Simulation summary

compound & case & method & remark & result \\
\hline
amorphous SiO$_{2}$ (4.1 F nm⁻²) & etch step (*O)3SiF + H(g) → (*O)2SiHF + *O• (H• breaking the Si-O back bond, from the Si side), at a site where one Si atom starts bonded to F at 1.56, O at 1.61, O at 1.62, O at 1.63 Å, 1.45 nm² cell & HSE06-D3(BJ)//r²SCAN+rVV10 with a ωB97M-V cluster correction & not checked against measurements; one patch of a glass that a learned potential made; one site of one small amorphous model; the surface is metastable, as it has a lower form & adsorption energy before reaction (negative if bound) 0.03 eV; reaction energy (from the separated reactants to the product) 1.04 eV \\
hydroxylated monoclinic ZrO2(-111), with 4.5 bridging OH per nm² & reaction O-Ti(NMe2)3* + H2O → O-Ti(NMe2)2(OH)* + HNMe2 (co-reactant's ligand exchange; following O-H* + Ti(NMe2)4 → O-Ti(NMe2)3* + HNMe2; the grafted Ti is bonded to two O of the surface), 1.33 nm² cell & RPBE//r²SCAN+rVV10 & not checked against measurements & adsorption energy before reaction (negative if bound) -0.48 eV; reaction energy (from the separated reactants to the separated products) -0.83 eV; reaction energy (from the separated reactants to the separated products, at the best site found) -1.47 eV; reaction energy (from the separated reactants to the adsorbed products, before desorption) 0.30 eV \\
slab of Ge(111) whose top-layer atoms are each capped with one H & etch step (*Ge)GeBr3 + H2O(g) → *GeH + GeBr3(OH)(g) (H2O breaking the last Ge-Ge back bond), 1.25 nm² cell & rev-vdW-DF2//r²SCAN+rVV10 & not checked against measurements & adsorption energy before reaction (negative if bound) -0.25 eV; reaction energy (from the separated reactants to the separated products) 0.90 eV; reaction energy (from the separated reactants to the adsorbed products, before desorption) 0.54 eV; desorption energy of the gaseous product 0.36 eV \\
β-phase Si$_{3}$N$_{4}$ (0001) surface functionalized with NH$_{2}$ at 6.0 groups/nm² and NH at 6.0 groups/nm² & etch step (*N)SiF3 + FNO(g) → *N(NO) + SiF4(g) (FNO breaking the last Si-N back bond; once the site has reacted with 2 HF), 1.50 nm² cell & RPBE//r²SCAN+rVV10 & not checked against measurements & adsorption energy before reaction (negative if bound) -0.08 eV; reaction energy (from the separated reactants to the separated products) -1.37 eV; reaction energy (from the separated reactants to the separated products, at the best site found) -1.44 eV; reaction energy (from the separated reactants to the adsorbed products, before desorption) -1.07 eV; desorption energy of the gaseous product -0.30 eV \\
N-adatom 2×2 surface of InN(0001), covered with H & reaction Zn(C2H5)2(g) + H* → ZnC2H5* + C2H6(g) (exchange with a surface group; the molecule's C atom bonds to the surface group's H atom, and the rest of the molecule stays on the surface) at a surface N adatom, 1.30 nm² cell & HSE06-D3(BJ)//r²SCAN+rVV10 & not checked against measurements & adsorption energy before reaction (negative if bound) -1.04 eV; reaction energy (from the separated reactants to the separated products) -0.99 eV; reaction energy (from the separated reactants to the adsorbed products, before desorption) -1.38 eV; desorption energy of the gaseous product 0.39 eV \\
4H-SiC(0001) with single-bilayer steps and hydrogen passivation everywhere but the reaction site & reaction CH3Cl(g) → CH3* + Cl* (dissociative adsorption) at two neighbouring atoms of a step's edge (bare C and bare C), 2.62 nm² cell & RPBE//r²SCAN+rVV10 & not checked against measurements; its electronic state is in doubt & adsorption energy before reaction (negative if bound) 0.14 eV \\
bare GaAs(110) & reaction ZnEt2 → ZnEt* + Et* (dissociative adsorption), 1.35 nm² cell & r²SCAN+rVV10 & not checked against measurements & adsorption energy before reaction (negative if bound) -0.99 eV; reaction energy (from the separated reactants to the product) -1.58 eV \\
Si0.5Ge0.5(100), with OH on each dimer's Si and H on its Ge, on alternate sides of the row & etch step (*Ge)(*GeH)(*Si)Si(OH) + HBr(g) → (*Ge)(*Si)SiBr(OH) + *GeH2 (HBr breaking the Si-Ge dimer bond), at the Si that starts bonded to O at 1.66, Si at 2.36, Ge at 2.40 and Ge at 2.46 Å, whose 2.46 Å bond breaks, 1.22 nm² cell & r²SCAN+rVV10 & not checked against measurements; one random arrangement of the alloy & adsorption energy before reaction (negative if bound) -0.45 eV; reaction energy (from the separated reactants to the product) -1.11 eV \\
hydroxylated monoclinic HfO$_{2}$ (-111) with terminal and bridging OH densities of 2.3 and 2.3 nm⁻² respectively & reaction O-H* + SnCl4 → O-SnCl3* + HCl (first ligand exchange), 1.31 nm² cell & r²SCAN+rVV10 & not checked against measurements & adsorption energy before reaction (negative if bound) -2.17 eV; reaction energy (from the separated reactants to the separated products) -0.88 eV; reaction energy (from the separated reactants to the separated products, at the best site found) -0.97 eV; reaction energy (from the separated reactants to the adsorbed products, before desorption) -1.58 eV; desorption energy of the gaseous product 0.69 eV \\
Si(111), with one Cl on each top Si atom & etch step (*Si)3SiCl + Br(g) → (*Si)2SiBrCl + *Si• (Br• breaking the Si-Si back bond), 1.15 nm² cell & r²SCAN+rVV10 & not checked against measurements; without the halogen atom's spin-orbit coupling & adsorption energy before reaction (negative if bound) -0.23 eV; reaction energy (from the separated reactants to the product) 0.34 eV \\
bare TiN(111), ending in Ti & etch step CHF3(g) → CHF2 (on 3 Ti) + F (on 3 Ti) (CHF3 breaking its C-F bond), 0.93 nm² cell & r²SCAN+rVV10 & not checked against measurements; r2SCAN+rVV10's magnetism here may be an artefact & adsorption energy before reaction (negative if bound) -0.26 eV \\
hydroxylated (0001) surface of wurtzite-type ZnO, bearing 5.6 bridging OH groups per square nanometre & reaction O-ZnEt* + H2O2 → O-Zn(OEt)* + H2O (oxidant's insertion; following O-H* + ZnEt2 → O-ZnEt* + C2H6; the grafted Zn is bonded to one O and one OH of the surface), 1.08 nm² cell & HSE06-D3(BJ)//r²SCAN+rVV10 & not checked against measurements; the polar slab has an unscreened field & adsorption energy before reaction (negative if bound) -1.47 eV \\